amorphous TiO2 with 4.1 OH/nm², reaction [C6H6N]* + Ti(NMe2)4 → NMe2* + [C6H6N]Ti(NMe2)3 (Ti(NMe2)4 = tetrakis(dimethylamido)titanium) at a full inhibitor layer of aniline (bound by aniline + OH* → C6H6N* + H2O; 2.7 per nm²), less one molecule per cell,, 1.46 nm² surface unit cell, gas-phase pressure of 10 Pa | transition-state theory on optB88-vdW//r²SCAN+rVV10 (remark: not checked against measurements; no saddle was found; one patch of a glass that a learned potential made; the products lie above the transition state; with estimated vibrations) | log10 of the net rate per site in s⁻¹ at 150 °C, ignoring competing reactions -0.4 | log10 of the net rate per site in s⁻¹ at 250 °C, ignoring competing reactions 2.7 | log10 of the net rate per site in s⁻¹ at 350 °C, ignoring competing reactions 2.8
amorphous SiO2 with 4.1 OH/nm², reaction O-H* + MoO2Br2 → O-MoO2Br* + HBr, 1.45 nm² surface unit cell, gas-phase pressure of 10 Pa | transition-state theory on rev-vdW-DF2//r²SCAN+rVV10 (remark: this method missed its lab check on sticking probabilities; one patch of a glass that a learned potential made; the slab has a lower form) | log10 of the net rate per site in s⁻¹ at 150 °C, ignoring competing reactions -2.6 | log10 of the net rate per site in s⁻¹ at 250 °C, ignoring competing reactions -2.4 | log10 of the net rate per site in s⁻¹ at 350 °C, ignoring competing reactions -2.2 | log10 of the net rate per site in s⁻¹ at 450 °C, ignoring competing reactions -2.1
amorphous Si3N4 with 4.3 NH2 and 4.3 NH per 100 Å² of surface, reaction [C2H3O2]* + Hf(MeCp)2Me(OMe) → Me* + [C2H3O2]Hf(MeCp)2(OMe) (Hf(MeCp)2Me(OMe) = methoxo(methyl)bis(methylcyclopentadienyl)hafnium) at a full inhibitor layer of acetic acid (bound by AcOH + NH2* → C2H3O2* + NH3; 4.3 per nm²), less one molecule per cell,, 1.16 nm² surface unit cell, gas-phase pressure of 10 Pa | transition-state theory on ωB97M-V//r²SCAN+rVV10 (remark: not checked against measurements; an unconfirmed saddle; its edge-sharing tetrahedra may be unusually reactive; one patch of a glass that a learned potential made; the slab has a lower form; with estimated vibrations) | log10 of the net rate per site in s⁻¹ at 150 °C, ignoring competing reactions -19.1 | log10 of the net rate per site in s⁻¹ at 250 °C, ignoring competing reactions -16.4 | log10 of the net rate per site in s⁻¹ at 350 °C, ignoring competing reactions -14.6
bare TiN(100) surface, reaction MoO2Cl2 → MoO2Cl2* (between the inhibitors) at a full inhibitor layer of pivalic acid (bound by tBuCOOH → C5H9O2* + ½ H2; 3.9 per nm²), less one molecule per cell,, 1.78 nm² surface unit cell, gas-phase pressure of 10 Pa | transition-state theory on rev-vdW-DF2//r²SCAN+rVV10 (remark: not checked against measurements; from a constrained structure, not a true saddle; the adsorbed precursor is ionized, so this holds only at about one per cell; the top may be a constrained point on the way into the layer; with estimated vibrations) | log10 of the net rate per site in s⁻¹ at 250 °C, ignoring competing reactions -2.2 | log10 of the net rate per site in s⁻¹ at 400 °C, ignoring competing reactions -2.1 | log10 of the net rate per site in s⁻¹ at 550 °C, ignoring competing reactions -2.0
bare W(110) slab, reaction Hf(NO3)4 → HfN4O12* (with its ring open) at a full inhibitor layer of aniline (bound by aniline → C6H6N* + ½ H2; 2.0 per nm²), 1.48 nm² surface unit cell, gas-phase pressure of 10 Pa | transition-state theory on optB88-vdW//r²SCAN+rVV10 (remark: not checked against measurements; from a constrained structure, not a true saddle; other bonds change too; with estimated vibrations) | log10 of the net rate per site in s⁻¹ at 150 °C, ignoring competing reactions 4.1 | log10 of the net rate per site in s⁻¹ at 250 °C, ignoring competing reactions 4.0 | log10 of the net rate per site in s⁻¹ at 350 °C, ignoring competing reactions 4.0
amorphous Al2O3 with 7.2 OH per nm², reaction OH* + HCOOH → O2CH* + H2O, 1.11 nm² cell, gas at 10 Pa | transition-state theory on HSE06-D3(BJ)//r²SCAN+rVV10 (remark: r2SCAN+rVV10 missed its lab check on sticking probabilities; includes a surface proton's move; one patch of a glass that a learned potential made; other bonds change too; the slab has a lower form; with estimated vibrations) | log10 of the net rate per site in s⁻¹ at 150 °C, ignoring competing reactions 3.6 | log10 of the net rate per site in s⁻¹ at 250 °C, ignoring competing reactions 4.2 | log10 of the net rate per site in s⁻¹ at 350 °C, ignoring competing reactions 4.1 | log10 of the net rate per site in s⁻¹ at 450 °C, ignoring competing reactions 3.9
bare Ru(0001) slab, reaction Hf(NMe2)4 → C8H23HfN4* + H* (by C-H scission; Hf(NMe2)4 = tetrakis(dimethylamido)hafnium) at a full inhibitor layer of diethyl sulfide (bound by Et2S → C2H5S* + C2H5*; 2.5 per nm²), less one molecule per cell,, 1.57 nm² surface unit cell, gas-phase pressure of 10 Pa | transition-state theory on rev-vdW-DF2//r²SCAN+rVV10 (remark: not checked against measurements; assumes that the H is carried off; no path to this product was searched; the inhibitors move aside, over an unknown barrier; with estimated vibrations) | log10 of the net rate per site in s⁻¹ at 150 °C, ignoring competing reactions -2.3 | log10 of the net rate per site in s⁻¹ at 250 °C, ignoring competing reactions -3.2 | log10 of the net rate per site in s⁻¹ at 350 °C, ignoring competing reactions -3.7
bare Mo(110) slab, reaction MoO2Cl2 → MoO2Cl* + Cl* at a full inhibitor layer of chlorotrimethylsilane (bound by SiMe3Cl → SiC3H9* + Cl*; 2.0 per nm²), 1.54 nm² surface unit cell, gas-phase pressure of 10 Pa | transition-state theory on r²SCAN+rVV10 (remark: not checked against measurements; an unconfirmed saddle; the inhibitors move aside, over an unknown barrier; the product can fall back, so it assumes a further step that takes 1 s; with estimated vibrations) | log10 of the net rate per site in s⁻¹ at 250 °C, ignoring competing reactions 2.5 | log10 of the net rate per site in s⁻¹ at 400 °C, ignoring competing reactions 2.0 | log10 of the net rate per site in s⁻¹ at 550 °C, ignoring competing reactions 1.6